Simulation summary

Within HSEsol+SOC, a (11-20)-oriented surface of CsPtF6 [R-3m] (8.0 Å thick film) is found to have a D(E) averaged from about 0.2 eV below to about 0.2 eV above EF of 0.695 states/eV per atom.
Within DFT (PBEsol), a (110)-oriented surface of Rh3PtAl4 [P4/mmm] (8.3 Å thick film) is found to have a D(E) averaged from about 0.2 eV below to about 0.2 eV above EF of 0.436 states/eV per atom.